[OFR2] Au5Zn (#189): formation energy = -0.07 eV atom⁻¹
[r²SCAN] MgCu2Zn3Si2 (P3m1): formation energy = 0.07 eV atom⁻¹
[PBEsol] BaSrAgBi (F-43m): formation energy = -0.64 eV atom⁻¹
[vdW-DF3-opt1] PdCu6Ge (P-6m2) (remark: doubtful: it includes the strain energy of another functional's geometry): formation energy = -0.06 eV atom⁻¹